a Si dangling bond (backed by three C) near the interface of SiO2 on the polar faces of 4H-SiC (model 2), 0.8 Å into the 4H-SiC from interface 1, the Si face, (0001), of 4H-SiC against SiO2, Fermi level at the VBM of 4H-SiC, against H2 molecules / HISS (remark: one site in one model; not checked against measurements) / formation energy relative to the H-passivated site (q = +1): -0.50 eV / formation energy relative to the H-passivated site (q = 0): 1.57 eV / formation energy relative to the H-passivated site (q = -1): 5.00 eV
MFM capacitor at V = 0 (film: Pca21 HfO$_{2}$ (001), both electrodes: V (110)), 8 cation monolayers, bcc vanadium epitaxially strained to the film, atomically sharp interfaces, single domain, P measured from cubic fluorite / LDA on r²SCAN+rVV10 geometries (remark: not checked against measurements) / out-of-plane electric field in the film (negative when opposite to the polarization): -1.5 MV/cm